Simulation summary

Q: What does DD-RSH-CAM give for Fe_Cd in zincblende cadmium telluride in No. 216?
A: The Fe–Te nearest-neighbour bond length for charge 0 is 2.75 Å and the displacement of Fe from the lattice site in charge state 0 is 0.05 Å.